Simulation summary

Q: What does optB88-vdW//r2SCAN+rVV10 give for the reaction Hf(NMe2)4 → C8H23HfN4* + H* (by C-H scission; Hf(NMe2)4 = tetrakis(dimethylamido)hafnium) at a full inhibitor layer of octylphosphonic acid (bound by OctPO3H2 → PC8H18O3* + ½ H2; 5.4 per nm²) on bare Cu(111) (1.48 nm² cell) (remark: not checked against measurements; a structure isn't fully relaxed; a surface atom is drawn up, over an unknown barrier; from a constrained structure, not a true saddle; its electronic state is in doubt; the inhibitors move aside, over an unknown barrier)?
A: The transition-state energy relative to the separated reactants is 4.21 eV and the barrier height measured from the adsorbed state is 4.96 eV.

Q: What does HSE06-D3(BJ)//r2SCAN+rVV10 give for the reaction [C7H7N]H* + Hf(NMe2)4 → [C7H7N]Hf(NMe2)3* + HNMe2 (Hf(NMe2)4 = tetrakis(dimethylamido)hafnium) at a full inhibitor layer of p-toluidine (bound by toluidine + OH* → C7H8N* + H2O; 4.2 per nm²) on non-crystalline HfO2 with 6.7 surface OH groups per square nanometer (1.19 nm² cell) (remark: not checked against measurements; from a constrained structure, not a true saddle; one patch of a glass that a learned potential made)?
A: The transition-state energy relative to the separated reactants is 4.09 eV and the barrier height measured from the adsorbed state is 4.80 eV.

Task: estimate the rev-vdW-DF2//r2SCAN+rVV10 result for the reaction Ru(EtCp)* + H2 → RuH(EtCp)* + H* (with that H on an atom that held the fragment) on a-Al2O3 at 7.2 OH nm⁻² with surface-bound O-Ru(EtCp)* from the Ru(EtCp)(dmpd) + O-H* ligand-exchange step with Hdmpd elimination (1.11 nm² cell) (remark: not checked against measurements; one patch of a glass that a learned potential made; the slab has a lower form).
Answer: transition-state energy relative to the separated reactants 0.61 eV and ΔEr for forming the adsorbed products from the non-interacting reactants 0.19 eV

Task: estimate the optB88-vdW//r2SCAN+rVV10 result for the reaction [C4H9S]* + Al(iBu)3 → iBu* + [C4H9S]Al(iBu)2 (Al(iBu)3 = triisobutylaluminium) at a full inhibitor layer of butanethiol (bound by BuSH → C4H9S* + ½ H2; 5.9 per nm²), less one molecule per cell, on clean molybdenum (110) surface (1.54 nm² cell) (remark: not checked against measurements; a structure isn't fully relaxed; from a constrained structure, not a true saddle).
Answer: transition-state energy relative to the separated reactants 3.54 eV and barrier height measured from the adsorbed state 4.53 eV

Q: What does r2SCAN+rVV10 give for the reaction Ru(EtCp)2 → C14H17Ru* + H* (by C-H scission; Ru(EtCp)2 = bis(ethylcyclopentadienyl)ruthenium) at a full inhibitor layer of butylphosphonic acid (bound by BuPO3H2 + OH* → PC4H10O3* + H2O; 3.8 per nm²) on amorphous RuO2 film on Ru(0001) bearing 3.8 OH/nm² (model of the native oxide on Ru) (1.57 nm² cell) (remark: not checked against measurements; one patch of a glass that a learned potential made)?
A: The transition-state energy relative to the separated reactants is 1.30 eV, the barrier height measured from the adsorbed state is 2.22 eV, the transition-state destabilization by the inhibitor (positive if raised), inhibited minus uninhibited surface at their respective best sites is 1.72 eV and the ΔEr for forming the adsorbed products from the non-interacting reactants is 0.99 eV.

Task: estimate the rev-vdW-DF2//r2SCAN+rVV10 result for the reaction O-H* + MoCl5 → O-MoCl4* + HCl at a full inhibitor layer of butanethiol (bound by BuSH + OH* → C4H9S* + H2O; 3.1 per nm²), less one molecule per cell, on non-crystalline Ta2O5 with 4.7 surface OH groups per square nanometer (1.27 nm² cell) (remark: not checked against measurements; from a constrained structure, not a true saddle; one patch of a glass that a learned potential made; the products lie above the transition state; the slab has a lower form).
Answer: transition-state energy relative to the separated reactants -0.39 eV and transition-state destabilization by the inhibitor (positive if raised), inhibited minus uninhibited surface at their respective best sites 1.55 eV

Q: What does optB88-vdW//r2SCAN+rVV10 give for the reaction [C6H6N]* + WF6 → F* + [C6H6N]WF5* at a full inhibitor layer of aniline (bound by aniline → C6H6N* + ½ H2; 2.7 per nm²) on bare W(110) (1.48 nm² cell) (remark: not checked against measurements; from a constrained structure, not a true saddle)?
A: The transition-state energy relative to the separated reactants is 0.01 eV.

Q: What does r2SCAN+rVV10 give for the reaction N-H* + Cu(hfac)2 → N-Cu(hfac)* + Hhfac (Cu(hfac)2 = bis(hexafluoroacetylacetonato)copper) on amorphous Si3N4 with 4.3 NH2 and 4.3 NH per nm² (2.33 nm² cell) (remark: this method missed its lab check on barriers; an unconfirmed saddle; its edge-sharing tetrahedra may be unusually reactive; one patch of a glass that a learned potential made; the saddle may be that of another motion; the slab has a lower form)?
A: The transition-state energy relative to the separated reactants is -0.31 eV.